DFT results

Crystal; Space group; Case; Theory; Remark; Result
ST12 germanium; -; substitutional Co dopant (CoGe) (site 1 of 2), 1 of 48 replaced; DFT-HSE06; -; "calculated maximum gap around the Fermi energy 0.315 eV; calculated HOMO-LUMO gap 0.000 eV"
CuAuF6 (110) surface; P2_1/c, #14; d_slab = 8.6 Å; OFR2; -; work function φ 7.6 eV
ZrNbRu2; P4/mmm; -; rMS-RPBEl; -; average DOS within approximately ±0.4 eV of the Fermi level 0.972 states/eV per atom
Rh2CaGeP (100) surface; I4mm, #107; d_slab = 8.0 Å; DFT-r2SCAN; -; work function φ 4.0 eV
Sr2LaRh; R3m; (11-20) surface, 4.1 Å film; DFT-HSE06; doubtful: it includes the strain energy of another functional's geometry; surface energy 0.4 J/m2
In4Au6PdCu5; Fmmm, #69; -; DFT-PBEsol; -; V/N 16 Å3/atom
Cu3Ti2Si (10-10) surface; P6_3/mmc, #194; d_slab = 8.4 Å; PET-OMat-S (machine-learned potential); -; surface energy 1.9 J/m2
ZnPbSeTe; P3m1, #156; sheet, 2-layer; r2SCAN+D3(BJ); doubtful; E_vac − E_CBM 4.6 eV
HfTiCN (110) surface; P4/mmm, #123; d_slab = 8.8 Å; BLYP; -; average DOS within approximately ±0.2 eV of the Fermi level 0.245 states/eV per atom
Pt3Y2MgGe4; P-4m2, #115; neutral Y-site vacancy (VY), 30-atom cell, μi = μi(pure element); DFT-PBEsol; -; formation energy E_f 4.4 eV
Rb2TeAt6; I4/m, #87; -; DFT-PBEsol; -; formation energy -0.8 eV atom⁻¹
CsPb2F5; I4/mmm; (100) surface, 4.7 Å film; DFT-HSE06; doubtful: the cells may differ in a second way, such as a distortion that only some of them made, so their differences needn't come from the stated change; ionization energy 6.6 eV
HfTi2Ag2S6; P-31m, #162; neutral S-site vacancy (VS), 33-atom cell, μi = μi(pure element); SCAN+rVV10; doubtful: it includes the strain energy of another functional's geometry; formation energy E_f 2.8 eV
uranium oxide selenide; P4/nmm, #129; -; MS-B86bl; doubtful; "average DOS within approximately ±0.4 eV of the Fermi level 1.687 states/eV per atom; spin polarization ratio near the Fermi energy 97.41 %"
chalcopyrite silver aluminum ditelluride; -; Cr incorporated on the Al sublattice (CrAl), 1 of 10 replaced; r2SCAN+rVV10; -; "net μ_spin per cell 3 μ_B; highest spin magnetic moment among all atomic sites 3.505 μ_B"
MgCaBa3 (001) surface; Cmcm, #63; d_slab = 9.3 Å; MACE-MPA-0 (machine-learned potential); -; surface energy 0.3 J/m2